crystal  system  functional  remark  ε(+1/0) relative to the valence band maximum of bixbyite In₂O₃ [eV]  ε(0/-2) relative to the valence band maximum of bixbyite In₂O₃ [eV]  ε(0/-3) relative to the valence band maximum of bixbyite In₂O₃ [eV]
In vacancy near the interface between amorphous Al₂O₃ and bixbyite In₂O₃(001), Al₂O₃ on top  3.7 Å away from interface 1, within the bixbyite In₂O₃  TASK  one site in one model; the same calculation in HSE06 missed its lab check  0.10  1.06  1.09